formula	space group	system	method	remark	result
Cu2CdSnSeTe3	No. 8	-1% [100] uniaxial strain	DFT-r2SCAN	-	strain-induced change in total energy 0.555 meV per atom; longitudinal stress in uniaxial tension (+) or compression (−) -0.599 GPa
MgGa2SnN4	No. 25	-1.2% [010] uniaxial strain	DFT-PBEsol	-	strain-induced change in total energy 1.197 meV per atom; longitudinal stress in uniaxial tension (+) or compression (−) -2.487 GPa
Mg3Y3Hg3TlIn2	No. 44	+1.5% shear deformation between [010] and [001]	MACE-MPA-0 (machine-learned potential)	-	strain-induced change in total energy 0.356 meV per atom; shear component of the stress tensor 0.318 GPa
monoclinic AlNbO4	-	+1.6% [010] uniaxial strain	DFT-PBEsol	-	strain-induced change in total energy 2.412 meV per atom; longitudinal stress in uniaxial tension (+) or compression (−) 4.328 GPa
InAl5As3P3	P3m1	-2.25% uniaxial strain along [11-20], other dimensions held	DFT-PBEsol	-	strain-induced change in total energy 5.016 meV per atom; longitudinal stress in uniaxial tension (+) or compression (−) -3.202 GPa
Ir8Ge	No. 139	(110) in-plane biaxial strain of +3%	PET-OMat-S (machine-learned potential)	-	strain-induced change in total energy 20.60 meV per atom; direction-averaged in-plane stress σ_ip (positive for tension) 7.804 GPa
Cu3Ag3In2	No. 166	(10-10) in-plane biaxial strain of +1.5%	DFT-r2SCAN	doubtful	strain-induced change in total energy 1.605 meV per atom
CoAg	No. 166	+1.6% biaxial strain parallel to (0001), zero out-of-plane strain	EAM (force field)	-	strain-induced change in total energy 7.780 meV per atom; direction-averaged in-plane stress σ_ip (positive for tension) 5.252 GPa